{"compound": "Zn3Cd2S3Se2", "space_group": "R3m", "method": "DFT (PBEsol)", "bulk modulus B_0 [GPa]": 64}
{"compound": "Hg2Cd3S4Te", "space_group": "Imm2", "system": "(100) biaxial strain, ε = -3%", "method": "DFT (PBEsol)", "remark": "doubtful: it relaxed to a cell whose proportions differ from the given one's by over 8%", "V/N [Å^3/atom]": 26}